DFT results

compound  symmetry  functional  shear modulus [GPa]  Young's modulus [GPa]
HgF2·H2O  P-1  r2SCAN+rVV10  16  42
LiRuAl2  No. 123  PBEsol  82  195
Sc3CoSb2  No. 62  r2SCAN  41  104
CaZn2WN4  No. 61  r2SCAN  46  124